Calculated properties

Compound, Case, Method, Remark, Nearest O neighbor distance of the Si solute [angstrom], Nearest Cu neighbor distance of the Si solute [angstrom], Bader charge of the silicon solute [e], Silicon solute atomic volume from Voronoi analysis [Å^3]
Si at the coincidence interface of Cu(111) with O-terminated α-quartz SiO2(0001), "most stable site, one solute atom per 0.66 nm², matched at 4:1 surface cells, rotated by 0°, SiO2 strained by 2.8% and 2.8%", r2SCAN, "an idealized interface, with no sites tried inside the SiO2", 1.62, 2.24, 2.00, 11.4